Calculated properties

Q: What does DFT (r2SCAN) give for F3Ge (P42/mcm)?
A: The effective mass of electrons is 0.66 m_0.

Q: What does r2SCAN+rVV10 give for InLaTe2 (R-3m)?
A: The effective mass of electrons is 0.67 m_0.

Q: What does r2SCAN+rVV10 give for LaTe6Y3 (P21/m)?
A: The effective mass of electrons is 0.78 m_0.

Q: What does r2SCAN+rVV10 give for C15H11N3O4S (P21)?
A: The effective mass of electrons is 3.30 m_0.

Task: estimate the DFT (r2SCAN) result for Na2InGaF6 (R3).
Answer: effective mass of electrons 0.80 m_0

Q: What does DFT (r2SCAN) give for LiP2YZn (P3m1)?
A: The effective mass of electrons is 0.50 m_0.

Q: What does r2SCAN+U give for MoO6Ta2 (P-31m)?
A: The effective mass of electrons is 1.40 m_0.

Q: What does DFT (r2SCAN) give for CaHfO6SnSr (F-43m)?
A: The effective mass of electrons is 0.38 m_0.